formula  system  theory  remark  isotropic ¹¹⁵In HFCC [MHz]  ¹¹⁵In A-tensor principal value (smallest by absolute value) [MHz]  principal value of A(¹¹⁵In) with the second-largest magnitude [MHz]  principal ¹¹⁵In hyperfine coupling constant of greatest magnitude [MHz]
amorphous InGaZnO4  In atom (neighbours O at 2.03, 2.10, 2.12, 2.17 and 2.24 Å; nearest metal Ga at 2.96 Å; 4.79 Å from the defect) at an O vacancy (charge +1; the missing O was bonded to 1 In, 1 Ga and 2 Zn; nearest metals Ga at 1.8 Å, Zn at 2.1 Å, Zn at 2.1 Å, In at 2.7 Å and In at 3.2 Å)  LAK on r2SCAN geometries  not checked against measurements; a learned potential made the glass; the isotropic part lacks core polarization; this form is never the stable one in HSE06  47.1  45.4  45.5  50.3